DFT results

At the r2SCAN meta-GGA level, ZnSiN2 (I-42d) shows a rms displacement along one axis at 0 K (Zn) of 0.039 Å, a rms displacement along one axis at 0 K (Si) of 0.038 Å and a rms displacement along one axis at 0 K (N) of 0.047 Å.
At the r2SCAN+rVV10 level, ZnIn$_2$Te$_2$Se$_2$ (C2) (T = 300 K) shows a lattice thermal conductivity within one 100 nm grain (a) of 3.0 W/(m K), a lattice thermal conductivity within one 100 nm grain (b) of 2.1 W/(m K) and a lattice thermal conductivity within one 100 nm grain (c) of 2.5 W/(m K).